Calculated properties

[DFT-PBEsol] Ge6STe5 (P-3m1): compression modulus = 57 GPa